Within HSE06 hybrid DFT, a neutral Se vacancy (V$_{\mathrm{Se}}$) in Zn$_{2}$SSe (P3m1) (under -3% of biaxial strain in the (0001) plane, 36-atom cell) is found to have a theoretical largest spacing between adjacent energy levels near the Fermi level of 2.931 eV and a theoretical energy gap between occupied and unoccupied states of 2.931 eV.
Within MACE-MPA-0 (machine-learned potential), a neutral Al vacancy in AlSb (P3m1) (under -0.75% of biaxial strain in the (0001) plane, 36-atom cell, Al-rich) is found to have a defect formation energy of 1.55 eV.
Within DFT (PBE), a (110) slab of CsKTe$_{3}$ (Cmc2$_{1}$) (13.9 Å film) is found to have an average distance from each atom to its closest neighbor of 3.170 Å, a film thickness t from the outermost nuclear positions of 13.14 Å and a minimum interatomic distance of 2.789 Å.
Within LAK, a Se dopant on a Cl site (Se$_{\mathrm{Cl}}$) in rubidium chloride (R$\bar{3}$m) (under +1% of biaxial strain in the (111) plane, 1 in 16) (remark: doubtful: it includes the strain energy of another functional's geometry) is found to have a substitution energy of 3.68 eV.